Calculated properties

According to rev-vdW-DF2//r²SCAN+rVV10, the reaction [C6H5S]* + HfCp(NMe2)3 → NMe2* + [C6H5S]Hf(C5H5)(NMe2)2 (HfCp(NMe2)3 = (cyclopentadienyl)tris(dimethylamido)hafnium) at a full inhibitor layer of benzenethiol (bound by PhSH + OH* → C6H5S* + H2O; 4.2 per nm²) on amorphous HfO2 surface bearing 6.7 OH groups per nm² (lateral cell area: 1.19 nm²) (remark: not checked against measurements; one patch of a glass that a learned potential made) has an E(adsorbed products) − E(separated reactants) of -0.62 eV and an energy of the separated products relative to the separated reactants of 0.07 eV.

According to HSE06-D3(BJ)//r²SCAN+rVV10, the etch step (*Si)GeH(OH)2 + HF(g) → *SiH + GeHF(OH)2(g) (HF breaking the last Ge-Si back bond) on Si(111) with a full layer of H, one on each top Si atom (lateral cell area of 1.15 nm²) (remark: not checked against measurements) has an adsorption energy E_ads prior to reaction, with negative values for exothermic adsorption of -0.51 eV, a net reaction energy including product desorption, relative to the separated reactants of -0.02 eV, an energy change from the separated reactants to the products as adsorbed, desorption not included of -0.31 eV and an E_des of the gaseous product of 0.30 eV.

According to ωB97M-V/SMD//B3LYP-D4, the second transition state for Si–O bond cleavage by aqueous F⁻ in the SiO2 cluster model Si(OH)3-OSiH3 (1 further explicit water, etchant at 1 mol/L, associative path; at this point: Si-O breaks) has a WBI of the Si–O bond to the leaving group of 0.17, an intrinsic atomic orbital (IAO) charge on the Si center of 1.96 e and a net atomic charge of the leaving O from IAO population analysis of -1.08 e.

According to r2SCAN meta-GGA, P42/nmc tetragonal ZrO2, Sr on 6.25% of cation sites, compensating O vacancies on 3.12% of O sites (on a (111) polar-phase template at -2% epitaxial strain, in its own energetically favored orientation, one Zr30Sr2O62 quasirandom configuration) (remark: the same calculation in r2SCAN+rVV10 missed its lab check; the tetragonal cell is distorted, and is tetragonal only on average; linear only in small fields; functionals disagree widely) has a direction-averaged clamped-strain static permittivity of 42.5, a static relative permittivity perpendicular to the film plane, strain held fixed, 4-fold axis inclined about 55° to the normal of 28.2, a smallest eigenvalue of the static εr tensor at zero strain change of 23.8, a second-largest principal static permittivity at constant strain of 28.2 and a largest principal low-frequency dielectric constant, clamped (fixed strain) of 75.4.